Calculated properties

DFT-LDA predicts that Rb<sub>2</sub>CaCl<sub>2</sub>Br<sub>2</sub> [I4/mmm] has a theoretical band gap E<sub>g</sub> of 4.1 eV.
PET-MAD-S 1.6 (machine-learned potential) predicts that LiYTe<sub>2</sub> [P3m1] has an enthalpy of formation of -1.5 eV atom⁻¹.
r2SCAN meta-GGA predicts that NbIrCo [P6<sub>3</sub>/mmc] (ε_[11-20] = +3.6%, uniaxial) (remark: without LO-TO splitting) has an ω<sub>max</sub>(Γ) of 248 1/cm.
PET-OMat-S (machine-learned potential) gives TiV2MoN4 [P3m1] a cell volume per atom of 9 Å³/atom.
DFT (PBEsol) gives triiron tetrasulfide [Fd-3m] (at a pressure of 5 GPa) (remark: doubtful) a unit-cell edge length a of 9.130 Å, a density of 5.162 g/cc, a ⟨d<sub>NN</sub>⟩ of 2.106 Å and an average of the 4 shortest interatomic distances from the S site of 2.193 Å. Measurements on Fe3S4 (greigite, Fd-3m) at ambient pressure find a density of 4.079 g/cm³ (calculated from X-ray cell).
DFT-LDA predicts that Ta<sub>2</sub>WSiC<sub>4</sub> [P3m1] (+1.6% isotropic strain within the (0001) plane) has a theoretical band gap E<sub>g</sub> of 0.0 eV.
DFT (PBEsol) gives TaW2NbP4 [P-6m2] an enthalpy of formation of -0.8 eV atom⁻¹.
r2SCAN0 predicts that Mg<sub>2</sub>MoO<sub>5</sub> [Cmcm] has a theoretical band gap E<sub>g</sub> of 4.1 eV.
r2SCAN meta-GGA predicts that HfZr3Cu2 [P4mm] has a cell volume per atom of 19 Å³/atom.
rVV10 gives Ge2NiCl6 [P-3] a lowest zone-centre optic mode frequency (negative when imaginary) of 68.95 1/cm.
r2SCAN meta-GGA gives Sc<sub>2</sub>ZrN<sub>2</sub> [Immm] a room-temperature resistivity of 28 μΩ·cm.
r2SCAN meta-GGA predicts that In3Al3PAs5 [P3m1] has an enthalpy of formation of -0.5 eV atom⁻¹.
PET-OMAD-S (machine-learned potential) predicts that lutetium sesquiselenide [C2/m] (remark: without LO-TO splitting) has an ω<sub>max</sub>(Γ) of 184 1/cm.
MS-PBEl predicts that SrAs<sub>2</sub>S<sub>4</sub> [P1] has an enthalpy of formation of -0.7 eV atom⁻¹.
r2SCAN+SOC predicts that gallium sesquiselenide [I4<sub>1</sub>md] has an enthalpy of formation of -0.7 eV atom⁻¹. When Ga2Se3 (cubic, F-43m) is measured, the formation enthalpy is -408.8 kJ/mol, or -0.8474 eV/atom (298 K).
OFR2 gives AgNiO2 [C2/m] an electronic DOS in a window of about ±0.4 eV centered on the Fermi energy of 0.628 states/eV per atom.
DFT-LDA gives Mg2SSe [R-3m] (-2% biaxial strain in the (0001) plane) a cell volume per atom of 18 Å³/atom.
DFT (PBEsol) gives Ta<sub>3</sub>WCo<sub>2</sub> [Fmm2] an electronic DOS in a window of about ±0.2 eV centered on the Fermi energy of 0.866 states/eV per atom, an isotropic shear modulus μ (Hill approximation) of 98.85 GPa, a modulus of elasticity (Hill average) of 263.1 GPa, a VRH Poisson's ratio of 0.331, a polycrystalline longitudinal elastic wave velocity v<sub>l</sub> of 4.966 km s⁻¹ and a transverse sound velocity v<sub>t</sub> of the polycrystalline aggregate of 2.495 km s⁻¹.
r2SCAN+D3(BJ)+SOC predicts that Y<sub>3</sub>PdCu<sub>2</sub> [P4/mmm] has an electronic DOS in a window of about ±0.2 eV centered on the Fermi energy of 0.707 states/eV per atom.
r2SCAN meta-GGA predicts that BaSr2In [I4/mmm] has an enthalpy of formation of -0.3 eV atom⁻¹.
DFT-LDA gives ZrTiHf<sub>2</sub>O<sub>8</sub> [Immm] a cell volume per atom of 12 Å³/atom.
r2SCAN meta-GGA predicts that SnGe<sub>2</sub>O<sub>6</sub> [P-31m] has a density of 6.569 g/cc, a ⟨d<sub>NN</sub>⟩ of 1.905 Å, a unit-cell edge length a of 4.873 Å, a c-axis lattice parameter of 4.425 Å and an average of the 6 shortest interatomic distances from the Sn site of 2.090 Å.
HSE06 hybrid DFT predicts that FeLa2TiO6 [P21/c] has a cell volume per atom of 12 Å³/atom.
r2SCAN meta-GGA predicts that Cu<sub>3</sub>AlS<sub>4</sub> [I-42m] (ε_[001] = +1.5%, uniaxial) has a unit-cell edge length a of 5.175 Å, a c-axis lattice parameter of 10.72 Å, a density of 4.002 g/cc, a ⟨d<sub>NN</sub>⟩ of 2.266 Å, a shortest center-to-vertex distance in the Al coordination polyhedron of 2.268 Å and a longest Al bond length in the first coordination shell of 2.268 Å.